First-principles data

crystal, symmetry, case, functional, remark, surface energy σ [J/m2]
(001)-oriented Pd3S surface, No. 63, -, r2SCAN, -, 1.06
(11-1)-oriented Ga9Ge2SiBiAs5 surface, No. 8, -, r2SCAN, -, 0.65
(131)-oriented Gd3GeO5N surface, No. 36, -, r2SCAN, may be polar, 1.38
(310)-oriented ZnBe2SeS2 surface, No. 36, -, r2SCAN+rVV10, -, 0.66
(101)-oriented Zr3Te surface, No. 82, -, r2SCAN, -, 1.27
Y2NiBi2, R3m, "(01-18) surface, no spin", r2SCAN+rVV10, -, 1.03
(100)-oriented NaBiSiO5 surface, No. 15, -, r2SCAN, -, 0.90
(0001)-oriented RbZr2O2N surface, No. 194, -, r2SCAN, -, 0.26
(001)-oriented NbMnCo2 surface, No. 44, -, r2SCAN, -, 2.25
(100)-oriented calcium lanthanum sulfide surface, No. 122, -, r2SCAN, -, 0.68
Cu(HSO4)2, P21/c, (10-2) surface, r2SCAN+U+rVV10, perhaps lowered by a distortion, 0.40
(111)-oriented Sc3TaC4 surface, No. 221, -, r2SCAN, -, 1.14